{"formula": "TlCrSe2", "sg": "P-3m1", "xc": "r2SCAN+rVV10", "ρ_calc [g/cm³]": 7.39, "atomization energy per atom [eV per atom]": 3.60, "DOS at E_F [per eV per atom]": 0.053}
{"formula": "orthorhombic HgCrO₄", "sg": "Imma", "case": "spin-paired calculation", "xc": "r2SCAN+rVV10", "ρ_calc [g/cm³]": 6.24, "atomization energy per atom [eV per atom]": 3.96, "experimental value": "HgCrO4 (monoclinic): density 6.06 g/cm³ (298 K)"}